formula	case	method	remark	shortest edge of the pseudocubic cell [Å]	middle edge of the pseudocubic cell [Å]	longest edge of the pseudocubic cell [Å]
tetragonal P42/nmc Hf0.5Zr0.5O2 co-doped with Ta on 12.5% of cation sites and N on 6.25% of anion sites	fully relaxed, single Hf14Zr14Ta4O60N4 SQS	r²SCAN+rVV10	not checked against measurements	5.050	5.075	5.200
antipolar orthorhombic (Pbca) Hf0.5Zr0.5O2 with S on 6.25% of the anion sites	fully relaxed, single Hf16Zr16O60S4 SQS	DFT-r2SCAN	not checked against measurements	5.094	5.123	5.324
Y-doped, O-deficient tetragonal HfO2 (P42/nmc) with Y on 12.5% of cation sites and compensating vacancies on 3.12% of O sites	coherent with the (001) plane of the polar phase at -2% biaxial strain, in its own most stable orientation, one SQS supercell (Hf28Y4O62)	DFT (LDA)	not checked against measurements; the tetragonal cell is distorted, and is tetragonal only on average	4.916	5.084	5.111
Hf0.5Zr0.5O2 in space group Pca2₁ (No. 29)	coherent with the (101) plane of the polar phase at -2% biaxial strain, in its own most stable orientation, one SQS supercell (Hf16Zr16O64)	r²SCAN+rVV10	not checked against measurements	4.939	5.055	5.249
holmium-doped HfO2, monoclinic P21/c polymorph, 12.5% cation-site substitution, 3.12% of O sites vacant as compensation	fully relaxed, single Hf28Ho4O62 SQS	r²SCAN+rVV10	not checked against measurements	5.140	5.198	5.297
ZrO2:Sc,W (12.5 and 6.25 cat%, respectively) in the monoclinic P21/c phase	fully relaxed, single Zr26Sc4W2O64 SQS	DFT (LDA)	not checked against measurements	5.059	5.159	5.210
tetragonal polymorph of HfO2 (P42/nmc) with tin replacing 6.25% of the host cations	coherent with the (001) plane of the polar phase at 0% biaxial strain, in its own most stable orientation, one SQS supercell (Hf30Sn2O64)	DFT-r2SCAN	not checked against measurements; the tetragonal cell is distorted, and is tetragonal only on average	5.027	5.095	5.255
Ba-doped antipolar orthorhombic Pbca Hf0.5Zr0.5O2 with 3.12% Ba on the cation sites and 1.56% charge-compensating O vacancies on the O sites	coherent with the (111) plane of the polar phase at 0% biaxial strain, in its own most stable orientation, one SQS supercell (Zr16Hf15BaO63)	r²SCAN+rVV10	not checked against measurements	5.031	5.101	5.268
(Ca,Ta)-codoped Hf0.5Zr0.5O2 in the non-polar Pbcn phase, with Ca on 3.12% and Ta on 6.25% of cation sites	fully relaxed, single Zr15Hf14Ta2CaO64 SQS	DFT-r2SCAN	not checked against measurements	4.940	5.232	5.744
antipolar orthorhombic (Pbca) ZrO2 doped with 12.5 cat.% Ti	coherent with the (001) plane of the polar phase at +2% biaxial strain, in its own most stable orientation, one SQS supercell (Zr28Ti4O64)	r²SCAN+rVV10	not checked against measurements	4.904	5.117	5.365
polar orthorhombic Hf0.5Zr0.5O2 (space group 29) with cation-site Sc at 12.5% and compensating O vacancies on 3.12% of the O sublattice	coherent with the (001) plane of the polar phase at 0% biaxial strain, in its own most stable orientation, one SQS supercell (Hf14Zr14Sc4O62)	DFT-r2SCAN	not checked against measurements	5.054	5.096	5.235
Ca-doped antipolar orthorhombic Pbca HfO2 with 6.25% Ca on the cation sites and 3.12% charge-compensating O vacancies on the O sites	coherent with the (111) plane of the polar phase at +2% biaxial strain, in its own most stable orientation, one SQS supercell (Hf30Ca2O62)	DFT-PBEsol	not checked against measurements	5.045	5.121	5.276